Simulation summary

According to PBEsol, tau-Co₂₀Al₃B₆(1 1 0) surface has a surface formation energy of 2.93 J/m².

According to r²SCAN, the (010) surface of B5O3N3 in Pmmn has a surface formation energy of 0.06 J/m².

According to r2SCAN+rVV10, Zr₃B₂P₈O₂₄F₁₀(0 0 1) surface in P-1, triclinic has a surface formation energy of 0.21 J/m².

According to r²SCAN, Cd₆GaCr₁₆GeAsS₃₁(1 1 0) surface in Cm, monoclinic has a surface formation energy of 0.75 J/m².

According to r2SCAN+rVV10, Li₅Cd₂In₂Bi₅(1 1 -1) surface in C2/m, monoclinic has a surface formation energy of 0.36 J/m².

According to r²SCAN, NbMnFeAl(1 0 0) surface in F-43m, cubic has a surface formation energy of 2.16 J/m².

According to r2SCAN+U, Mn₅SiO₁₂(1 1 0) surface in Cmmm, orthorhombic has a surface formation energy of 1.48 J/m².

At the r2SCAN+rVV10 level, Mn₃Te₂Cl₄(1 1 -1) surface in P2₁/c, monoclinic (remark: may be polar) shows a surface formation energy of 0.32 J/m².

At the r²SCAN level, LaCoNiIr₃(20-21) surface in P-6m2, hexagonal shows a surface formation energy of 2.08 J/m².

According to r²SCAN, Cs₂BaI₄(02-21) surface in R-3, rhombohedral has a surface formation energy of 0.13 J/m².

At the r²SCAN level, YNb₂Al₄(1 1 2) surface in I4/mmm, tetragonal shows a surface formation energy of 1.80 J/m².

According to r2SCAN+rVV10, Sr₂NiN₂(0 0 1) surface in I4/mmm, tetragonal has a surface formation energy of 0.84 J/m².